CaFSe₂Y in P4/nmm, No. 129 was studied in r²SCAN, where its heat of formation equals -2.8 eV atom⁻¹.
beta-Rb2CO3 in Pnma was studied in r²SCAN, where its heat of formation equals -1.9 eV atom⁻¹. When Rb2CO3 (β) is measured, the formation enthalpy is -269.6 kcal/mol, or -1.949 eV/atom (298 K).
the Ca-La-Au compound CaLa₃Au₄ in I4/mmm, No. 139 was studied in r²SCAN, where its NN La–Au separation equals 3.19 Å and its NN Ca–Au separation equals 3.23 Å.
Within r2SCAN+rVV10, Br₂CeCl₄Tl₂ in C2/m, No. 12 is found to have a mean Tl Bader volume of 32.2 Å3, a mean Ce Bader volume of 17.6 Å3, a mean Br Bader volume of 36.2 Å3 and a mean Cl Bader volume of 31.1 Å3.
Within r2SCAN shifted to the HSE06 gap, strontium zinc titanium oxide (SrZn₃Ti₄O₁₂) in Im3̄, No. 204 is found to have a refractive index extrapolated to infinite wavelength of 2.34, an ion-clamped dielectric constant of 5.47, a RI at 589 nm of 2.44, an Abbe no. of 17, a direct absorption onset at α = 1 μm⁻¹ of 3.75 eV and a computed absorption threshold measured from the band-gap energy of 0.20 eV.
NaO₈ in R3̄m, No. 166 was studied in HSE, where its computed energy gap equals 0.0 eV.
cesium plutonium sulfide (Cs₄PuS₄) in I4̄2m, No. 121 was studied in HSE, where its computed direct band gap equals 2.38 eV.
Ba₃FSi in C2/m, No. 12 was studied in r2SCAN+rVV10, where its bare plasma frequency ωpl equals 1.02 eV, its r.m.s. Fermi speed equals 2.17 ×10⁵ m/s, its ρ·λ equals 112 ×10⁻¹⁶ Ω m², its smallest intraband plasma frequency equals 0.90 eV, its largest principal value of ωp equals 1.15 eV and its product of bulk resistivity and mean free path (ρ0λ) along the optimal axis equals 86.3 ×10⁻¹⁶ Ω m².
Within r²SCAN, barium gold indium germanide (Ba₂Au₄InGe₃) in P4̄m2, No. 115 is found to have a bulk elastic modulus of 72 GPa.
MnV2Te6 in C2/m was studied in r2SCAN+rVV10, where its EFG Vzz (Mn) equals -1.26 ×10²¹ V/m², its Mn quadrupolar asymmetry parameter ηQ equals 0.43, its magnitude of the Mn quadrupole coupling constant equals 10.1 MHz, its highest nuclear quadrupole resonance frequency of manganese equals 2.92 MHz, its EFG Vzz (V) equals 2.94 ×10²¹ V/m² and its V quadrupolar asymmetry parameter ηQ equals 0.64.
the Fe-Pt compound Fe₃Pt in Pm3̄n, No. 223 was studied in r²SCAN (remark: metallic, and in good metals electrons carry most of the heat), where its bulk-to-shear modulus ratio equals 2.16, its P-wave velocity VP equals 5.22 km s⁻¹, its shear-wave speed cs equals 2.79 km s⁻¹, its average acoustic velocity equals 3.12 km s⁻¹, its Debye temperature θD equals 393 K and its minimum lattice thermal conductivity equals 1.1 W/(m K).
La5Pt2Au2 in Cmce was studied in r²SCAN, where its lanthanum 5d density of states at the Fermi energy per eV per lanthanum atom equals 1.16, its lanthanum 4f density of states at the Fermi energy per eV per lanthanum atom equals 0.13, its platinum 5d density of states at the Fermi energy per eV per platinum atom equals 0.12 and its gold 5d density of states at the Fermi energy per eV per gold atom equals 0.070.
Within r2SCAN+U+rVV10, CsMgMnCl6 in C2 is found to have a V/N of 30 Å³/atom.
TiCu2Zn in P4/mmm was studied in r²SCAN, where its EFG Vzz (Ti) equals 1.67 ×10²¹ V/m², its Ti quadrupolar asymmetry parameter ηQ equals 0.00, its magnitude of the Ti quadrupole coupling constant equals 9.99 MHz, its highest nuclear quadrupole resonance frequency of titanium equals 2.14 MHz, its EFG Vzz (Cu) equals -0.83 ×10²¹ V/m² and its Cu quadrupolar asymmetry parameter ηQ equals 0.00.
the Mg-Ni-Pt compound Mg₈Ni₂Pt in C2/m, No. 12 was studied in r²SCAN, where its elastic stiffness constant C44 equals 38.4 GPa, its elastic stiffness constant C55 equals 14.6 GPa, its elastic stiffness constant C66 equals 37.2 GPa, its elastic stiffness constant C15 equals -10.9 GPa, its elastic stiffness constant C25 equals -2.2 GPa and its elastic stiffness constant C35 equals 3.9 GPa.
Within r²SCAN, zirconium germanide (ZrGe₃) in Cmcm, No. 63 is found to have a g(EF) of 0.24 per eV per atom.